gaseous SO2Br2 (name: dibromodioxosulfur) was studied in G0W0@ωB97X-D3(BJ)//ωB97X-D3(BJ) (remark: not checked against measurements), where its binding energy of occupied level 10, counted from the highest, with levels of like energy grouped equals 20.8 eV, its binding energy of occupied level 11, counted from the highest, with levels of like energy grouped equals 25.7 eV, its binding energy of occupied level 12, counted from the highest, with levels of like energy grouped equals 26.5 eV, its binding energy of occupied level 13, counted from the highest, with levels of like energy grouped equals 32.5 eV and its binding energy of occupied level 14, counted from the highest, with levels of like energy grouped equals 35.4 eV. A Fe_Os center in Al1 Os1 (Pm3̄m) (element-rich limits at μi = μi(pure element) or where a vacancy formation energy reaches zero, other compounds neglected) was studied in r2SCAN meta-GGA (remark: not checked against measurements), where its Fe impurity formation energy in the Os-rich limit, referenced to bulk Fe equals 0.34 eV and its Fe impurity formation energy in the Al-rich limit, referenced to bulk Fe equals -0.55 eV. an O vacancy holding one H in amorphous Sn-Zn oxide (Sn:Zn = 1:2) was studied in HSE06 hybrid DFT (remark: a learned potential made the glass; not checked against measurements; leaves out levels buried in the valence band; some of its traps are shallow in r2SCAN, and may ionise in a larger cell), where its site-to-site standard deviation of the filled Kohn-Sham defect level, q = -1 equals 0.54 eV. Within PBEsol ΔSCF on r²SCAN+rVV10 geometries, an F atom (bonded to Si, and to Hf of the surface) of intact adsorbed SiF2 on hydroxylated monoclinic HfO2(-111), with 2.3 terminal OH and 2.3 bridging OH per nm² (coverage 0.76 per nm²) (remark: not checked against measurements) is found to have a F 1s binding energy minus that of F bonded to Si in gaseous SiF₂ of -2.02 eV.